We ran HSE on NaBaAgVSe4 in I-4 (remark: doubtful) and found that its calculated bandgap energy is 0.9 eV.

We ran SevenNet-l3i5 (machine-learned potential) on CaO3 in Aea2 (remark: doubtful: it relaxed to a cell whose proportions differ from the given one's by over 8%) and found that its heat of formation is -1.4 eV per atom.

We ran GGA-PBEsol on CaZn3O4 in R-3m and found that its bulk modulus is 165 GPa.

We ran WC on ordered Li0.5Na0.5AlS2 in I-4 and found that its heat of formation is -1.3 eV per atom.